Computed values

CrAs(10-10) surface (P63/mmc)
functional: r2SCAN meta-GGA
remark: on (10−10), with the saddle 0.73 eV below the gas
activation barrier Ea for dissociative adsorption of H2O(g) calculated with the r2SCAN functional: 0.00 eV

Li2ZnSiTe4 (I-42m)
functional: HSE06 hybrid DFT
calculated smallest direct gap: 1.82 eV

MgCdSe2 (P-4m2)
functional: r²SCAN with spin-orbit coupling
CBM k-linear spin-splitting strength (r2SCAN+SOC): 0.02 eV Å
Rashba contribution to the spin texture at the conduction band edge (r2SCAN): 0.00 %
valley splitting at the valence band maximum (r2SCAN): 0.000 meV

Bi2SbTe2S (P-3m1)
functional: r²SCAN+rVV10
cell volume per atom: 31.9 Å³/atom

Hf4NiGa (P4/mcc), (201) surface
functional: r2SCAN meta-GGA
γ_surf: 2.11 J/m²

NbBe8Sn7As16 (I-4), (103) surface
functional: r2SCAN meta-GGA
γ_surf: 0.84 J/m²

LiHgAsO4(100) surface (Pnma), against: GaAs
functional: r²SCAN+rVV10
ionization potential (semilocal DFT): 6.67 eV
electron affinity Eea calculated with a semilocal XC functional: 5.29 eV

h-BN
functional: HSE06 hybrid DFT
calculated VBM–CBM gap: 5.52 eV
observed: band gap = 6.4 eV (hexagonal, approximate)

Mn5SiB2 (I4/mcm)
functional: r²SCAN+rVV10
enthalpy of formation: -0.38 eV/atom

Li2ScIn2 (R-3m)
functional: r2SCAN meta-GGA
rigidity modulus: 18 GPa
modulus of elasticity: 47 GPa

Sr2NiGe3 (P6/mmm)
functional: r2SCAN meta-GGA
rigidity modulus: 42 GPa
modulus of elasticity: 103 GPa

Ca7Sn16TcO32 (Cm)
functional: r2SCAN meta-GGA
remark: the magnetic order is undecided
site magnetic moment (max.): 3.25 Bohr magnetons
magnetization: 0.07 T
energy change from FM to the most stable non-FM ordering: 0.0 meV per magnetic atom